First-principles data

Mg3CdS4 (space group Pm-3m, #221) | r2SCAN | calculated smallest direct gap: 1.81 eV
Na2LiGe3S6 (space group P-1, #2) | HSE06 | calculated smallest direct gap: 2.97 eV | volumetric mass density: 2.66 g/cm³